Simulation summary

Crystal & Space group & System & Method & net magnetization [μB per atom] \\
\hline
MnBr$_{2}$ (manganese(II) bromide) & P6$_{3}$mc & sheet, 1L nanosheet & PBEsol+SOC & 1.7 \\
CaMnIrGe2 & I-4m2 & (100) surface, 6.0 Å film & LDA & 0.7 \\
Rh$_{2}$Ni$_{3}$(0001) surface & R$\bar{3}$m & film thickness 10.3 Å & LDA (VWN) & 0.7 \\
Fe$_{3}$Ni$_{2}$(100) surface & Pmna & film thickness 6.0 Å & r²SCAN & 2.0 \\